DFT results

1. Ir-In compound IrIn2 (#140): PBEsol K0 116 GPa
2. TiRu4 (I4/m): PBEsol K0 277 GPa